Calculated properties

[DFT-PBE] NiPtFeMn (Pmmm, #47): formation energy = -0.14 eV per atom
[SCAN] LuLaF6 (P2/m, #10): formation energy = -4.40 eV per atom